[HSE06, of the electrons alone, at long wavelengths] Li₃Nb₅O₁₄ [R3]: refractive index n = 2.141, optical anisotropy Δn = 0.078
[HSE06, of the electrons alone, at long wavelengths] CaBi4Ti4O15 [Cmc21]: refractive index n = 2.334, optical anisotropy Δn = 0.076
[HSE06, on the structure from r2SCAN+U, of the electrons alone, at long wavelengths] TiTa₂O₆ [P4₂/mnm]: refractive index n = 2.875, optical anisotropy Δn = 0.767
[r2SCAN, of the electrons alone, at long wavelengths] CdZn₂TeIBr₃ [Imm2]: refractive index n = 2.032, optical anisotropy Δn = 0.206